First-principles data

Calculations on the reaction MoF6 → MoF5* + F* at a full inhibitor layer of 3-hexyne (bound by hexyne → C6H9* + ½ H2; 2.8 per nm²) on clean TiN(100) surface (1.78 nm² cell) with optB88-vdW//r²SCAN+rVV10 (remark: not checked against measurements; its electronic state is in doubt) yield a ΔE_r for forming the adsorbed products from the non-interacting reactants of -3.24 eV.

With ωB97M-V//PBE0-D3(BJ) in PySCF, we obtain for the gas-phase reaction CH3CN → CH2CN + H a ΔH_298K of reaction of 401.6 kJ/mol.

With RPBE//rev-vdW-DF2, we obtain for BBB/IrSi(011), Si-terminated, axes b < a < c (remark: the same calculation in rev-vdW-DF2 missed its lab check) a reaction energy of formation from gaseous BH3 and gaseous H2 of -1.08 eV.

Calculations on an isolated W⁰–W⁰ atom pair (lowest electronic state found, classical scattering by the repulsive part of the potential, by centre-of-mass energy) with scalar-relativistic LDA (remark: not checked against measurements) yield an elastic momentum-transfer cross section Q_m at 100 eV of 4.86 Å², an elastic momentum-transfer cross section Q_m at 300 eV of 3.41 Å², an elastic momentum-transfer cross section Q_m at 1000 eV of 2.11 Å² and an elastic momentum-transfer cross section Q_m at 3000 eV of 1.26 Å².

With r2SCAN meta-GGA, we obtain for a Zn atom (bonded to 5 O; 2.87 Å from the defect) at an O vacancy holding two H (charge 0; as two H on metals; the missing O was bonded to 2 Ga and 1 Zn; nearest metals Zn at 1.8 Å, Ga at 2.0 Å, Ga at 2.2 Å, In at 3.6 Å and Zn at 3.7 Å) in a-InGaZnO4 (cooling rate 270 K/ps) (remark: not checked against measurements; a learned potential made the glass; includes a lasting rearrangement of the glass; with the core hole its sign may differ) a Zn 1s binding energy shift in the initial-state approximation, relative to the Zn mean in the pristine film of 0.11 eV and a Zn 1s binding energy shift without final-state effects, relative to the same atom in the absence of the defect of 0.03 eV.

Calculations on the gas-phase electron-impact dissociative ionization e + W(CO)5(N2) → W(CO)4(N2)⁺ + CO + 2e with B2GP-PLYP-D3(BJ)//ωB97X-D3(BJ) (remark: not checked against measurements) yield a reaction threshold energy from thermochemistry at 0 K of 10.22 eV.

With DFT-LDA, we obtain for t-HfO2:Ca (P42/nmc) with 3.12% Ca on the cation sublattice and 1.56% charge-compensating V_O on the O sublattice (clamped to the polar phase's (001) plane at -2% biaxial strain, in its own lowest orientation, one quasi-random Hf31CaO63 cell) (remark: the same calculation in r2SCAN+rVV10 missed its lab check) an energy relative to the polar o-phase (Pca2_1) film of 39.4 meV per formula unit.

With r²SCAN+rVV10, we obtain for the reaction [C6H6N]* + GaMe3 → Me* + [C6H6N]GaMe2 (GaMe3 = trimethylgallium) at a full inhibitor layer of aniline (bound by aniline + OH* → C6H6N* + H2O; 4.5 per nm²), less one molecule per cell, on amorphous Al2O3 surface bearing 7.2 OH groups per nm² (1.11 nm² cell) (remark: not checked against measurements; an unconfirmed saddle; one patch of a glass that a learned potential made; the slab has a lower form) a transition-state energy referenced to the reactants at infinite separation of 0.34 eV and a ΔE‡ (from the adsorbed state) of 1.28 eV.

Calculations on CH3F on the Al-terminated (001) surface of θ-phase CuAl2 with r²SCAN+rVV10//rev-vdW-DF2 (remark: the same calculation in rev-vdW-DF2 missed its lab check on binding energies) yield a harmonic ΔG_ads at 200 °C, 10 Pa of 0.71 eV, a harmonic ΔG_ads at 300 °C, 10 Pa of 0.91 eV and a harmonic ΔG_ads at 400 °C, 10 Pa of 1.10 eV.

Calculations on an O vacancy capturing one H in amorphous In-Zn-O (In:Zn = 1:3) (Fermi level at the conduction band minimum, against ½O2 and ½H2) with HSE06 (relaxed in HSE06) (remark: a learned potential made the glass; not checked against measurements) yield a std. dev. of formation energy over sites, q = +1 of 0.35 eV.

With HSE06 band edges on the r²SCAN+rVV10 line-up, we obtain for a shorted capacitor of polar (Pca21) Hf0.5Zr0.5O2 (001) between W(110) electrodes (8 cation planes thick, ordered alloy, bcc W strained to fit the film, abrupt single-domain model, polarization counted from cubic fluorite, with 1/2 H added for each outermost cation at its top interface, polarized away from the top interface) (remark: this method missed its lab check) a φ_Bn at the interface where P points from the electrode into the film of 2.26 eV, an n-type SBH (polarization into the interface) of 2.34 eV, a p-type SBH (polarization away from the interface) of 3.51 eV and a hole injection barrier at the electrode to which the polarization points of 3.44 eV.

With DD-PBE0 on HSE06 geometries, we obtain for Au on Si's site next to N on Si's site in diamond cubic Si (space group Fd-3m) (charge -1, spin 1/2, about Cs symmetry, nucleus: Si with 3 Si at 2.31 to 2.34 Å and 1 Au at 2.36 Å, 2.36 Å from the atom with the most spin) an integrated spin magnetization in the atom's Voronoi volume of 0.013 electrons.

Calculations on the Fe-Al compound FeAl6 (space group Cmcm, no. 63) (r2SCAN structure, axes b < a < c) with LAK + Boltzmann transport with a constant mean free path (remark: the same calculation in r2SCAN missed its lab check; so anisotropic that a polycrystal's value can lie far from the mean) yield a single-band carrier concentration at 295 K from the absolute value of the mean R_H of 3.33 ×10²² cm⁻³ and a Hall-effect mobility at 295 K per nm of carrier mean free path of 0.819 cm2/V·s.

Calculations on the Mn_Zn defect in B4 ZnO with r²SCAN with HSE06 band edges (remark: such peaks were too low in GaN; this method missed its lab check on levels) yield an emission peak energy for radiative hole capture in charge state 0 of 0.80 eV.

With transition-state theory on ωB97M-V//r²SCAN+rVV10, we obtain for the reaction H2(g) + CH3* → H* + CH4(g) (exchange with a surface group; the molecule's H atom bonds to the surface group's C atom, and the rest of the molecule stays on the surface) at a surface In atom on otherwise hydrogen-covered InN(0001) surface (H on three top atoms in four, a neighbouring In bears H, 1.30 nm² cell) (remark: not checked against measurements) a log10 r (r in s⁻¹ per free site), from the gas phase at 1 Torr and 400 °C of -4.1, a log10 r (r in s⁻¹ per free site), from the gas phase at 1 Torr and 550 °C of -2.8 and a log10 r (r in s⁻¹ per free site), from the gas phase at 1 Torr and 700 °C of -1.9.

Calculations on IrF6* → IrF5* + F* on Ir(111) precovered with 7.8 Si/nm² (1.03 nm² cell) with optB88-vdW//rev-vdW-DF2 (remark: the same calculation in rev-vdW-DF2 missed its lab check on clean surfaces' barriers; the surface itself rearranges; it binds differently on the clean surface; further bonds break past the saddle; the top lies below the separated reactants or products) yield a transition-state energy relative to that on the clean surface, both referenced to the gas phase of -2.38 eV.

With ωB97M(2)//PBE0-D3(BJ), we obtain for the gas-phase reaction Ir(EtCp)(chd) → Ir(chd) + EtCp (chd: 1,3-cyclohexadiene) (remark: not checked against measurements) a ΔH_298K of reaction of 560.0 kJ/mol.

Calculations on the gas-phase dissociative ionization e⁻ + WO(OMe)2 → W(OMe)2⁺ + O + 2 e⁻ with CCSD(T)//ωB97X-D3(BJ) (remark: not checked against measurements; a large triples correction) yield a reaction threshold energy from thermochemistry at 0 K of 13.99 eV.

With ωB97M-V//ωB97X-D3(BJ), we obtain for the gas-phase dissociative electron attachment e⁻ + AlMe(NH2) → Al(NH2) + CH3⁻ (remark: not checked against measurements) a reaction threshold energy from thermochemistry at 0 K of 1.47 eV.

Calculations on a free-standing 1.02 nm thick (100) film of Al3Sc (space group Pm-3m) (5 atomic layers, both faces Al-terminated, with 6 O atoms/nm² adsorbed in an ordered layer on the top face, 300 K, current along [010]) with RPBE on rescaled r²SCAN geometries (remark: not checked against measurements) yield a ballistic-limit G/W of 5.60 G₀/nm, a Sharvin conductance per unit area of 0.420 ×10¹⁵ S/m², a Sharvin conductance per unit area relative to the bulk value of 0.731, a conductivity normalised by its bulk value at the same constant τ of 0.624 and a ballistic conductance relative to the clean film along the same crystal direction of 0.779.

With DFT (PBEsol), we obtain for Hf0.5Zr0.5O2 (polar orthorhombic, No. 29) doped with Sc and Ta on 6.25% and 6.25% of the cation sites respectively (stress-free, one quasi-random Hf14Zr14Sc2Ta2O64 cell, single domain, axis 1 the long one and 3 along the polarization as counted from fluorite) (remark: not checked against measurements) a piezoelectric charge constant d33 of -2.1 pm/V, a piezoelectric charge constant d31 of -3.0 pm/V, a piezoelectric charge constant d32 of -2.3 pm/V, a piezoelectric charge constant d15 of -3.2 pm/V, a piezoelectric charge constant d24 of 8.5 pm/V and a substrate-clamped piezoelectric response d33,f along c of -3.81 pm/V.

Calculations on an O atom (bonded to 3 Ga; 3.94 Å from the defect) at an O vacancy (charge +2; the missing O was bonded to 4 Ga; nearest metals Ga at 1.9 Å, Ga at 2.1 Å, Ga at 2.2 Å, Ga at 2.4 Å and Ga at 3.6 Å) in amorphous GaZnO_x (Ga/Zn = 5/1) with r2SCAN meta-GGA (remark: such values missed their lab check; a learned potential made the glass) yield an electric quadrupole coupling constant C_Q of the O-17 nucleus of 5.33 MHz and a quadrupole asymmetry parameter η of 0.81.

Calculations on a Zn atom (bonded to 4 O at 1.90 to 2.16 Å) in In-Ga-Zn oxide (amorphous, 1:3:6 metal atomic ratio) (defect-free, quenched sample 3) with LAK on r²SCAN geometries (remark: such values missed their lab check; a learned potential made the glass) yield a C_Q (e²qQ/h) of ⁶⁷Zn of 32.3 MHz.

Calculations on boron hopping between interstitial positions in hafnon (HfSiO4) (path: the lowest for long-range travel along one line, charge +3) with HSE06 hybrid DFT (remark: not checked against measurements) yield a minimum eigenvalue of ΔP_ij = P_ij(saddle) − ⟨P_ij(ground state)⟩, averaged over orientations, P being the elastic dipole tensor (positive for expansion) of -6.5 eV, an intermediate principal component of the activation elastic dipole, saddle point minus orientation-averaged ground state (positive if it expands the crystal) of 5.1 eV and a largest eigenvalue of ΔP_ij = P_ij(saddle) − ⟨P_ij(ground state)⟩ averaged over orientations (positive for lattice expansion) of 8.1 eV.